Calculated properties

With DFT-PBEsol, we obtain for aluminum as a solute on the (0001) face of Ru [#194] (close-packed A step with fourfold microfacet, stepped (01-19) without reconstruction (A and B steps alternate, average terrace width 10.5 Å), substitutional Al_Ru in the topmost layer at the terrace center, 8.1 Å of step per Al) (remark: converged only to about 0.04 eV) a change in the work function from the clean surface's of -0.02 eV. Calculations on the solute W on the (100) surface of Cu [Fm-3m] (unreconstructed, with the step along [011], on the vicinal (9 -1 1) surface with terraces 11.4 Å wide, one W per 7.6 Å of step, with W attached to the step as an adatom) with DFT-PBEsol (remark: converged only to about 0.04 eV) yield a change in the work function from the clean surface's of -0.18 eV. Calculations on the solute In on the (111) surface of Pd [Fm-3m] (unreconstructed, with the A step (close-packed, with a square microfacet), on the vicinal (557) surface with terraces 13.4 Å wide, one In per 8.2 Å of step, with In as an adatom on the terrace, in an hcp hollow) with DFT-PBEsol (remark: converged only to about 0.04 eV) yield a change in the work function from the clean surface's of -0.37 eV. Calculations on adsorbed atomic Cl on the (111) surface of Ag [Fm-3m] (unreconstructed, with the B step (close-packed, with a triangular microfacet), on the vicinal (332) surface with terraces 13.2 Å wide, one Cl per 8.6 Å of step, with Cl in the terrace's middle, in an hcp hollow, bonded to 3 Ag of the terrace) with DFT-PBEsol (remark: converged only to about 0.04 eV) yield a change in the work function from the clean surface's of 0.15 eV. Calculations on gold as a solute on the (111) face of Ni [#225] (substitutional Au in the topmost Ni layer at the base of a close-packed step (type B, triangular microfacet), Au–Au spacing 7.3 Å along the step, unreconstructed vicinal (332) with 11.3 Å terraces) with DFT-PBEsol (remark: converged only to about 0.04 eV) yield a change in the work function from the clean surface's of -0.02 eV. With DFT-PBEsol, we obtain for aluminum as a solute on the (110) face of Mo [#229] ((5 4 -1) vicinal slab, no reconstruction, steps ∥ [1-11], terraces 11.5 Å across, 1 Al/8.1 Å of step, Al-for-Mo substitution at the step edge) (remark: converged only to about 0.04 eV) a change in the work function from the clean surface's of 0.00 eV. Calculations on the solute Cu on the (110) surface of W [Im-3m] (unreconstructed, with the step along [1-11], on the vicinal (5 4 -1) surface with terraces 11.6 Å wide, one Cu per 8.2 Å of step, with Cu as an adatom on the terrace) with DFT-PBEsol (remark: converged only to about 0.04 eV) yield a change in the work function from the clean surface's of -0.20 eV.